DFT results

We ran DFT-LDA on a sheet of Sb4SSe3Te2 in Cm (2 layers) (remark: doubtful: the gap is so narrow that the bands may be inverted) and found that its orientationally averaged effective hole mass (harmonic average) is 0.722 mₑ.
When the (11-20) facet of KLuF4 in R-3m (7.7 Å thick layer) is calculated with DFT (PBEsol) (remark: doubtful), the ionization potential (IP) is 7.11 eV.
When GeTiO4 in Cmmm is calculated with DFT (PBEsol), the lattice parameter a is 6.403 Å, the unit-cell parameter b is 6.429 Å and the c-axis length is 2.894 Å.
We ran DFT (PBE) on SnGeO4 in Pmn21 and found that its computed largest spacing between adjacent energy levels near the Fermi level is 0.748 eV and its computed electronic gap between occupied and empty levels is 0.748 eV.
We ran DFT-LDA on In2AlGaP2As2 in Pm and found that its mean atomic volume is 23.4 Å^3/atom.
When rhombohedral MgZnSn$_{2}$O$_{6}$ in R3 is calculated with DFT (PBE), the computed largest spacing between adjacent energy levels near the Fermi level is 2.047 eV and the computed electronic gap between occupied and empty levels is 2.047 eV.
When a sheet of BiSbSe2Te is calculated with HSE06 hybrid DFT, the computed energy band gap is 1.29 eV.
We ran PET-OMat-S (machine-learned potential) on rhombohedral PbSi$_{3}$GeC$_{5}$ in R3m and found that its formation energy is 0.36 eV atom⁻¹.
We ran DFT (PBE) on a 2D sheet of TiSn$_{2}$S$_{6}$ and found that its lattice parameter a is 3.605 Å, its unit-cell parameter b is 18.99 Å and its z$_{max}$ − z$_{min}$ of the atomic positions is 2.967 Å.
We ran PET-MAD-S 1.6 (machine-learned potential) on the (101) face of tetragonal KAlTe$_{2}$ in I4/mcm (d$_{slab}$ = 10.7 Å) and found that its surface energy γ is 0.35 J/m^2.
When $\mathrm{H_{i}}^{×}$ in tetragonal SrN$_{2}$ in I4/mmm (24-atom supercell) is calculated with DFT (PBEsol), the electronic DOS in a window of about ±0.4 eV centered on the Fermi energy is 0.498 states/eV per atom.
When orthorhombic Cs$_{3}$RbPd$_{2}$Bi$_{2}$As$_{2}$ in Amm2 is calculated with DFT-LDA (remark: doubtful: the cell and its end members may not have kept one structure), the mixing energy relative to Cs$_{2}$PdBiAs and Rb$_{2}$PdBiAs in the Amm2 structure is 3.869 meV atom⁻¹.
We ran DFT (PBEsol) on InGaAl4P6 in Cm and found that its avg. distance from Ga to its 4 NNs is 2.372 Å and its avg. distance from In to its 4 NNs is 2.519 Å.
We ran DFT (PBEsol) on NiPdAl4O8 in F-43m and found that its calculated density is 4.820 g/cm³, its ⟨d$_{NN}$⟩ is 1.933 Å, its lattice parameter a is 8.206 Å, its avg. distance from Ni to its 4 NNs is 1.980 Å and its avg. distance from Pd to its 4 NNs is 2.054 Å.
When $\mathrm{V_{Sb}}^{×}$ (site 1 of 2) in trigonal B$_{3}$PSb$_{2}$ in P3m1 (54-atom supercell under +1% (0001) biaxial strain ({111} of the parent cubic lattice)) is calculated with DFT (PBE), the total magnetization of the cell is 1 μB and the maximum spin magnetic moment on a single atom is 0.591 μB.
We ran HSE06 hybrid DFT on a 2D sheet of ordered In$_{0.5}$Ga$_{0.5}$Se and found that its ionization potential (IP) is 5.82 eV.
We ran HSE06+D3(BJ)-ATM on Sc3AlGaN5 in Imm2 (remark: doubtful: it includes the strain energy of another functional's geometry) and found that its mixing energy relative to Sc$_{3}$Al$_{2}$N$_{5}$ and Sc$_{3}$Ga$_{2}$N$_{5}$ in the Immm structure is 3.737 meV atom⁻¹.
When the (0001) face of A-type Lu$_{2}$O$_{3}$ (d$_{slab}$ = 5.8 Å) is calculated with r2SCAN meta-GGA (remark: doubtful: it includes the strain energy of another functional's geometry), the surface energy γ is 1.01 J/m^2.
When trigonal ZrSn$_{4}$S$_{10}$ in P-3m1 is calculated with HSE06@PBE, the computed largest spacing between adjacent energy levels near the Fermi level is 1.863 eV and the computed electronic gap between occupied and empty levels is 1.863 eV.
When a 2D sheet of monoclinic Sn$_{2}$Ge$_{2}$SSe$_{3}$ in Pm (1 layer thick) is calculated with DFT (PBE), the CBM effective mass is 0.21 mₑ.
We ran DFT (PBEsol) on $\mathrm{V_{Si}}^{×}$ in monoclinic GeSi$_{2}$O$_{6}$ in C2 (36-atom supercell, elemental reference states) and found that its E$_{f}$ is 15.82 eV.
We ran r2SCAN+rVV10 on the (100) face of tetragonal NiAgCu$_{2}$ in I-4m2 (d$_{slab}$ = 7.4 Å) and found that its electronic DOS in a window of about ±0.2 eV centered on the Fermi energy is 0.558 states/eV per atom.
When Ti4Ni4GeSi3 in Pm is calculated with DFT (PBE) (remark: doubtful: the average over energy may be far from the value at the Fermi level itself, and can even change the other way), the electronic DOS in a window of about ±0.4 eV centered on the Fermi energy is 0.530 states/eV per atom.
We ran HSE06@PBE on a (100)-oriented film of NaHS (roughly 11 angstroms thick, using the ordered phase's crystallographic axes, outermost sodium atoms replaced by potassium) and found that its ionization potential (IP) is 4.80 eV.
When the (110) face of tetragonal Zr$_{2}$OsCu in P4/mmm (d$_{slab}$ = 9.2 Å) is calculated with DFT (PBEsol), the electronic DOS in a window of about ±0.2 eV centered on the Fermi energy is 0.782 states/eV per atom.
We ran DFT (PBEsol) on orthorhombic Al$_{3}$InPAs$_{2}$Sb in Amm2 and found that its electronic DOS in a window of about ±0.4 eV centered on the Fermi energy is 0.364 states/eV per atom.
We ran DFT (PBEsol) on the (11-20) face of hexagonal CdPb in P-6m2 (d$_{slab}$ = 5.1 Å) and found that its E$_{vac}$ − E$_{F}$ is 3.84 eV.
We ran HSE06@PBE on wurtzite-derived Zn$_{3}$MoN$_{4}$ and found that its computed energy band gap is 3.60 eV.
We ran SevenNet-l3i5 (machine-learned potential) on Ga2CO in R3m and found that its elastic tensor component C$_{44}$ is 53.00 GPa.
When the (100) face of tetragonal LaCoSi in P4/nmm (d$_{slab}$ = 10.1 Å) is calculated with DFT-LDA, the electronic DOS in a window of about ±0.2 eV centered on the Fermi energy is 0.602 states/eV per atom and the maximum spin magnetic moment on a single atom is 0.000 μB.
We ran rev-vdW-DF2 on As substituting for S (site 2 of 3) in Sn2S3Te in P3m1 (1 in 12) and found that its electronic DOS in a window of about ±0.4 eV centered on the Fermi energy is 0.339 states/eV per atom.
We ran DFT (PBEsol) on the (11-20) surface of In2GaP3 in P3m1 (6.1 Å film) and found that its surface energy γ is 0.74 J/m^2.